Q: What does HSE give for a nickel atom occupying a cobalt lattice site (Ni_Co) in Pt₂Co₂SiGe (P4mm, No. 99) (25% Ni doping) (remark: doubtful: the cell isn't fully relaxed)?
A: The average DOS within approximately ±0.4 eV of the Fermi level is 0.181 states/eV per atom, the spin polarisation of the electronic states near the Fermi level is -34.88 %, the net spin magnetic moment per cell is 3.12 μ_B and the largest local spin magnetic moment μ_spin is 1.691 μ_B.